1. ordered In₀.₅Ga₀.₅P₀.₅Sb₀.₅(112̄0) surface (R3m, no. 160), film thickness 6.4 Å: DFT-PBEsol calculated direct gap E_g,dir 0.302 eV